First-principles data

bilayer of MoSiGeN4 (N-Si-N-Mo-N-Ge-N from the bottom) on WSi2N4 in AbBcBbA AcCbCcA stacking, stacking written from the bottom layer up, anion sites capitalized, lattice mismatch fully accommodated by strain; LDA (remark: not checked against measurements); energy of this stacking minus that of AbBcBbA BaAcAaB stacking 67.02 meV per unit cell; interlayer distance between facing atomic planes 3.617 Å; electrostatic potential difference (vacuum above minus vacuum below) -563.6 mV
bilayer of MoSiGeN4 (N-Si-N-Mo-N-Ge-N from the bottom) on MoSiGeN4 (N-Ge-N-Mo-N-Si-N from the bottom) in AbBcBbA CbBaBbC stacking, bottom-up stacking notation, uppercase anions; rev-vdW-DF2 (remark: not checked against measurements); energy of this stacking minus that of AbBcBbA BaAcAaB stacking 47.96 meV per unit cell; interlayer distance between facing atomic planes 3.136 Å; frequency of the shearing vibration between rigid layers 8.0 cm⁻¹; layer-breathing phonon frequency with the layers treated as rigid 27.4 cm⁻¹
antiparallel bilayer of MoGe2N4 with its upper layer shifted 7/12 of the cell's long diagonal from AbBcBbA AcCbCcA stacking, sites lettered from the bottom, anions in capitals, AbBcBbA BaAcAaB is at 1/3; r2SCAN+rVV10 (remark: not checked against measurements); energy of this stacking minus that of AbBcBbA BaAcAaB stacking 49.89 meV per unit cell; interlayer distance between facing atomic planes 2.978 Å
a bilayer of WSiGeN4 (N-Si-N-W-N-Ge-N from the bottom) on WSi2N4 midway between AbBcBbA BaAcAaB and AbBcBbA CbBaBbC stacking, sites lettered from the bottom, anions in capitals, strained to a common lattice; LDA (remark: not checked against measurements); energy of this stacking minus that of AbBcBbA BaAcAaB stacking 36.73 meV per unit cell; interlayer distance between facing atomic planes 3.113 Å; electrostatic potential difference (vacuum above minus vacuum below) -538.1 mV